Computed values

(0001)-oriented β-Si3N4 with 6.0 NH2 and 6.0 NH surface species per nm², band of the C-C stretch of CH3 bonded to C (mixed with the rock of CH3 bonded to C; one mode per cell) at the reacting site after the step N-H* + Hf(NEtMe)4 → N-Hf(NEtMe)3* + HNEtMe, computational cell 1.5 nm² in area | PBEsol (remark: not checked against measurements; the product may have lower forms; rough, from few k-points) | infrared intensity (per cell, summed over both in-plane directions): 1.1 km/mol
α-Al2O3(0001) (hydroxylated, bridging OH: 15.3 nm⁻²), band of the O-H stretch of hydrogen-bonded OH bonded to two Al (the 4th highest in wavenumber of 4 such; one mode per cell) at the reacting site before the step O-H* + O-MoF5* → (O)2MoF4* + HF (earlier: MoF6 binds at O-H and loses F as HF), computational cell 1.4 nm² in area | PBEsol (remark: not checked against measurements) | infrared intensity (per cell, field normal to the surface): 0.2 km/mol
hydroxylated monoclinic HfO2(-111), with 2.3 terminal OH and 2.3 bridging OH per nm², band of the antisymmetric C-H stretch of CH3 bonded to C (2 modes per cell) at the reacting site after the step OH* + EtSH → SEt* + H2O, 1.3 nm² cell | PBEsol (remark: not checked against measurements; the product may have lower forms; rough, from few k-points) | infrared intensity (per cell, summed over both in-plane directions): 20 km/mol
clean Si(111)-2×2 with adatoms, band of the rock of SiH3 bonded to Si (2 modes per cell) at the reacting site after the step Si2H6(g) → Si2H5* + H* (at an adatom and the nearest rest atom (bare Si and bare Si)), computational cell 1.5 nm² in area | PBEsol (remark: not checked against measurements; the product may have lower forms) | infrared intensity (per cell, field normal to the surface): 12 km/mol